r2SCAN+rVV10 run on bare W(110), MoCl5 adsorbed on a full inhibitor layer of octylphosphonic acid (bound by OctPO3H2 → PC8H18O3* + ½ H2; 5.4 per nm²), less one molecule per cell,, 1.48 nm² cell (remark: the adsorbed precursor is ionized, so this holds only at about one per cell; the reference layer relaxed to a lower form) finished: nearest-neighbor distance from the molecule's Cl to inhibitor H = 2.78 Å, sum of the Bader net atomic charges over the adsorbed molecule = -0.54 e
RPBE//r2SCAN+rVV10 run on pristine Ru(0001), reaction Ru(acac)3 → Ru(acac)2* + acac* (Ru(acac)3 = tris(acetylacetonato)ruthenium), simulation cell cross-section 1.57 nm² (remark: r2SCAN+rVV10 missed its lab check on barriers; a higher saddle may lie on the way) finished: ETS − E(separated reactants) = 1.77 eV
rev-vdW-DF2//r2SCAN+rVV10 run on bare Cu(111), reaction [C4H7O2]* + Ru(EtCp)2 → EtCp* + [C4H7O2]Ru(EtCp)* (Ru(EtCp)2 = bis(ethylcyclopentadienyl)ruthenium) at a full inhibitor layer of butanoic acid (bound by nPrCOOH → C4H7O2* + ½ H2; 6.1 per nm²), 1.48 nm² cell (remark: not checked against measurements; a surface atom is drawn up, over an unknown barrier; from a constrained structure, not a true saddle) finished: ETS − E(separated reactants) = 6.99 eV, activation energy Ea referenced to the adsorbed state = 7.44 eV
transition-state theory on r2SCAN+rVV10 run on amorphous HfO2 with 6.7 OH per 100 Å² of surface, reaction O-H* + Si3H8 → O-SiH(SiH3)2* + H2, 1.19 nm² surface unit cell, gas-phase pressure of 10 Pa (remark: this method missed its lab check on sticking probabilities; one patch of a glass that a learned potential made) finished: Arrhenius activation energy Ea with the adsorbed state as initial state, T = 250 °C = 0.93 eV, log₁₀ of the Arrhenius prefactor for the surface reaction starting from the adsorbed state, in s⁻¹, at 250 °C = 11.0, log10 of the first-order rate constant for reaction of the adsorbed species, in s⁻¹, at 250 °C = 2.1, log10 of the reverse rate constant in s⁻¹ at 250 °C = -5.1, log10 of the reaction probability at 250 °C = -8.6
rev-vdW-DF2//r2SCAN+rVV10 run on bare (100) face of TiN, reaction [C2H6N]* + RuCpEt(CO)2 → [C2H6N]Ru(C5H5)Et(CO)* + CO (RuCpEt(CO)2 = dicarbonyl(cyclopentadienyl)(ethyl)ruthenium) at a full inhibitor layer of bis(dimethylamino)dimethylsilane (bound by SiMe2(NMe2)2 → SiC4H12N* + C2H6N*; 1.1 per nm²), less one molecule per cell,, simulation cell cross-section 1.78 nm² (remark: not checked against measurements) finished: energy change of reaction from isolated reactants to adsorbed products = 1.31 eV, reaction energy including product desorption, relative to the separated reactants = 1.17 eV
transition-state theory on ωB97M-V//r2SCAN+rVV10 run on amorphous SiO2 with 4.1 OH per 100 Å² of surface, reaction O-H* + SiH2I2 → O-SiHI2* + H2 at a full inhibitor layer of (dimethylamino)trimethylsilane (bound by SiMe3(NMe2) + H* → SiC3H9* + C2H7N; 2.8 per nm²), less one molecule per cell,, 1.45 nm² surface unit cell, gas-phase pressure of 10 Pa (remark: not checked against measurements; a higher saddle may lie on the way; an unconfirmed saddle; one patch of a glass that a learned potential made; the slab has a lower form; with estimated vibrations) finished: log10(r_net / s⁻¹) per site at 250 °C, competing reactions neglected = -13.3, log10(r_net / s⁻¹) per site at 400 °C, competing reactions neglected = -10.6, log10(r_net / s⁻¹) per site at 550 °C, competing reactions neglected = -8.8
optB88-vdW//r2SCAN+rVV10 run on F-terminated amorphous Al2O3 (7.2 F nm⁻²), reaction Hf(NEtMe)4 → Hf(NEtMe)3* + NEtMe* (Hf(NEtMe)4 = tetrakis(ethylmethylamido)hafnium), simulation cell cross-section 2.22 nm² (remark: r2SCAN+rVV10 missed its lab check on barriers; includes a rearrangement of the surface; one patch of a glass that a learned potential made; the slab has a lower form) finished: activation energy Ea referenced to the adsorbed state = 0.83 eV